DFT results

| Crystal | Symmetry | System | Method | Remark | Result | experiment |
|---|---|---|---|---|---|---|
| ScHf2N3 | P-3m1 | O_{i} | r2SCAN meta-GGA | - | single-atom oxygen binding energy in the host 0.74 eV; lattice volume expansion due to a single oxygen interstitial 12.3 Å³; net spin moment change of the simulation cell after inserting one oxygen atom 0.00 μB | - |
| SrGeSe2 | P2_1/c | (010) facet | r2SCAN+rVV10 | - | VBM depth below vacuum 4.37 eV | - |
| VIn15Sb8P8 | C2 | - | HSE06 hybrid DFT | - | theoretical band gap 1.21 eV | - |
| LiCuGa2Te4 | I-4 | - | r2SCAN+rVV10 | - | volumetric mass density 5.35 g/cm^3; energy above the lowest-energy combination of other phases 10 meV/atom; cohesion energy 3.24 eV/atom | - |
| Pd6Al | R-3m | (11-20) surface | r2SCAN meta-GGA | - | surface energy γ 1.48 J m-2 | - |
| TbCuW2O8 | P-1 | Co_{i} | r2SCAN, against HSE06's band edges | 4f levels left out | defect donor level below the conduction band edge 0.47 eV; E_A − E_V 2.28 eV; deepest defect level measured from the nearest band edge 0.48 eV | - |
| RbHfF5 | Cmce | - | r2SCAN meta-GGA | - | total magnetic moment per atom 0.00 Bohr magnetons per atom | - |
| Ac2Ge2Te | R-3m | - | HSE06 hybrid DFT | - | theoretical band gap 0.00 eV | - |
| Tb2Te3 | Fddd | - | HSE06 hybrid DFT | 4f levels left out | theoretical minimum direct band gap 1.06 eV; theoretical energy gap including spin-orbit interaction 0.75 eV | - |
| La3CuSiS7 | P6_3 | - | HSE06 hybrid DFT | - | theoretical minimum direct band gap 2.82 eV; theoretical energy gap including spin-orbit interaction 2.66 eV | - |
| Mo24InSi7 | Im-3 | - | r2SCAN meta-GGA | - | total magnetic moment per atom 0.00 Bohr magnetons per atom | - |
| alpha-quartz SiO2 | P3_221 | - | r2SCAN meta-GGA | - | electronic contribution to the dielectric constant 2.38; lowest optical phonon frequency at Γ 129 1/cm; top of the phonon spectrum at Γ with the LO–TO correction applied 1243 1/cm | electronic permittivity 2.4 (α-quartz) |
| MnCrTeO6 | P21212 | - | r2SCAN+U+rVV10 | - | modulus of rigidity (G) 33 GPa; elastic modulus 85 GPa | - |
| NiB2O4 | C2/c | - | r2SCAN+U | - | maximum local moment m_max 1.71 μB; magnetization 0.00 T; energy by which FM order is favored over the best competing order -7 meV per magnetic atom | - |
| Zn2PN3 | Cmc21 | - | r2SCAN meta-GGA | - | r2SCAN electronic dielectric constant 4.97 | - |
| PaFeAl | C2/m | (010) facet, spin-restricted | r2SCAN meta-GGA | - | vacuum work function 3.97 eV | - |
| rhombohedral perovskite LaAlO3 | - | (11-20) facet | r2SCAN+rVV10 | - | surface energy γ 1.78 J m-2 | - |
| Mg3HgO4 | Pm-3m | neutral O vacancy, O-rich | r2SCAN meta-GGA | - | defect formation enthalpy ΔH_f 0.87 eV | - |
| NiAu2GeO4 | P2/m | - | r2SCAN+U | - | volumetric mass density 10.26 g/cm^3 | - |
| Ta4Nb2C5 | C2/m | P_{i} | r2SCAN meta-GGA | - | single-atom phosphorus binding energy in the host -1.67 eV; lattice volume expansion due to a single phosphorus interstitial 13.2 Å³; net spin moment change of the simulation cell after inserting one phosphorus atom 0.00 μB | - |
| TbCuAs2 | P4/nmm | - | r2SCAN meta-GGA | - | heat of formation -0.95 eV/atom | - |
| RbAu2Bi4 | P42/mnm | (110) surface | r2SCAN+rVV10 | - | surface energy γ 0.46 J m-2 | - |
| Ra3Co2O7 | P2/c | - | r2SCAN meta-GGA | - | maximum local moment m_max 2.08 μB; magnetization 0.00 T; energy by which FM order is favored over the best competing order -5 meV per magnetic atom | - |
| LiAg3In | P2_1/m | - | RPBE | relaxed again to a volume 8% larger than its try's | E_ads(OH) − E_ads(OOH) (RPBE) -3.451 eV | - |
| ZrTiAl | P6_3/mmc | - | r2SCAN meta-GGA | - | mean atomic volume 18.5 Å^3/atom | - |
| Zn15SnSi16As16P16 | C2 | - | HSEsol | - | theoretical band gap 0.48 eV | - |
| Pb15Tm8ZnSb8O48 | P1 | - | r2SCANh | with spin-orbit coupling | energy above the lowest-energy combination of other phases 44 meV/atom | - |
| NaErCl4 | P2/c | - | r2SCAN meta-GGA | - | heat of formation -2.46 eV/atom | - |
| perovskite MnVO3 | Pnma | - | r2SCAN+U | - | heat of formation -2.29 eV/atom | - |
| Gd2Ru2O7 | Fd-3m | - | r2SCAN+U | the magnetic order is undecided | maximum local moment m_max 6.83 μB; magnetization 0.00 T | - |
| Sr3B2S6 | C2/c | (10-1) facet | r2SCAN meta-GGA | - | surface energy γ 0.38 J m-2 | - |
| La7ScNb24O72 | P1 | spin-restricted | r2SCAN meta-GGA | - | mean atomic volume 13.9 Å^3/atom | - |